DFT results

Compound	Space group	Functional	Magnetization M [μB per atom]
orthorhombic rubidium nickel neptunium sulfide (RbNiNp2S4)	Cmcm, No. 63	r²SCAN	0.88